DFT results

* Ti2CCl2 MXene: rVV10 lowest zone-center optical phonon frequency (negative if imaginary) 138.9 cm⁻¹
* tetragonal HfZrRu2Sb2 [P-4m2, no. 115]: PET-OMAD-S (machine-learned potential) lowest zone-center optical phonon frequency (negative if imaginary) 73.37 cm⁻¹
* rhombohedral Mg4S2SeTe [R3m, no. 160]: PET-MAD-S 1.6 (machine-learned potential) lowest zone-center optical phonon frequency (negative if imaginary) 41.86 cm⁻¹
* Ir5Pt3 [P4/mmm], at 5 GPa: HSE06 lowest zone-center optical phonon frequency (negative if imaginary) 51.50 cm⁻¹